DFT results

harmonic transition-state theory on r2SCAN+rVV10//rev-vdW-DF2 run on reaction Ru(cymene)(tmm)* → Ru(cyclo[C(C(CH3)2)CHCHC(CH3)CHCH])(tmm)* + H* on Ru(0001), cymene: p-cymene, tmm: trimethylenemethane (remark: the same calculation in rev-vdW-DF2 missed its lab check on barriers; an adsorbate's ring lies on the surface, and has nearly left its metal) finished: log10 of the reverse rate constant in s⁻¹ at 300 °C, per site at unit coverages = -18.4